Computed values

compound, case, theory, remark, net Ru growth per cycle (400 °C) [atoms/nm²]
"thermal ALD of Ru on Ru(10-11) from Ru(acac)3, then N2H4", "doses: 10 Pa for 2 s then 100 Pa for 10 s, with 5 s purges, acac: acetylacetonate", a mean-field microkinetic model on optB88-vdW//rev-vdW-DF2 (worse than guessing on published processes), "this model missed its lab check; the precursor already loosens a ligand as it lands; the model has no sink for the precursor's carbon, so any that stays limits growth; self-limited growth", 1.3